With HSE06+BSE, we obtain for GaBN2 (P-4m2) (+2% uniaxial strain along [110]) a refractive index at 589 nm with excitons of 2.394.
Calculations on YCrO3 (Pnma) with DFT (PBEsol) (remark: not the ground state) yield a magnetic moment of 0.60 μB/atom.
Calculations on tetragonal Li₄NI (P4/nmm) with DFT (LDA) yield a volume of 19.3 Å³/atom.
With hybrid DFT (HSE06), we obtain for monoclinic Sc₈Te₃Se₉ (C2) (biaxially strained by +4.5% in the (010) plane) a longest distance from Te to its first shell of neighbours of 3.025 Å and a strain normal to the (010) plane of -2.549 %.
With SevenNet-0 (machine-learned potential), we obtain for monoclinic Pb₇STe₆ (C2/m) (biaxially strained by -0.5% in the (001) plane) an energy relative to the unstrained cell of 0.365 meV/atom and a mean in-plane stress, positive in tension of -0.342 GPa.
With BLYP, we obtain for tetragonal Ca₂MgAu₄Ga₃ (P4̄m2) (remark: doubtful: it includes the strain energy of another functional's geometry) a formation energy of -0.62 eV/atom.
Calculations on IrCr2SbO8 (Cmmm) (-0.75% uniaxial strain along [001]) with hybrid DFT (HSE06) (remark: doubtful) yield a magnetic moment of 0.33 μB/atom.
With r2SCAN+rVV10, we obtain for Ge4SSe3 (Pm) (+1% uniaxial strain along [010]) a lattice constant a of 4.477 Å, a lattice constant b of 3.792 Å, a lattice constant c of 10.87 Å, a density of 5.035 g/cm³, a mean distance to the nearest neighbour of 2.509 Å and a shortest distance from Se to its first shell of neighbours of 2.555 Å.
With DFT (LDA), we obtain for a two-dimensional crystal of Bi₂O₂ClBr an electron affinity of 4.83 eV.
Calculations on WMo3S2Te6 (Imm2) (+1.5% biaxial strain in the (010) plane, other dimensions held) with rev-vdW-DF2 yield a hole mass (harmonic mean over directions) of 1.347 m_e, an energy relative to the unstrained cell of 5.462 meV/atom and a mean in-plane stress, positive in tension of 2.503 GPa.
Calculations on tetragonal FeRu₅Si₄ (P4/mmm) with hybrid DFT (HSE06) (remark: not the ground state) yield a formation energy of -0.75 eV/atom.
Calculations on tetragonal LaZn₃Al (I4mm) with WC yield a volume of 19.0 Å³/atom.
With hybrid DFT (HSE06), we obtain for In4SnC2Se (P-6m2) (remark: doubtful: it includes the strain energy of another functional's geometry) a formation energy of 0.58 eV/atom.
Calculations on SrPb5Te6 (C2/m) with hybrid DFT (HSE06) yield a calculated smallest direct gap of 1.555 eV and a hole mass (harmonic mean over directions) of 0.198 m_e.
Calculations on orthorhombic B₂PN (Cmm2) (Pmm2 configuration, 67% heteroatomic pairs) with r2SCAN+rVV10 yield an energy relative to the Amm2 order of 13.90 meV/atom.
Calculations on tetragonal RbSbV₂O₆ (I4̄2m) with WC yield a density of states within about 0.2 eV of the Fermi level of 0.463 states/eV per atom, a spin polarisation near the Fermi level of 49.21 % and a largest spin moment on one atom of 0.700 μB.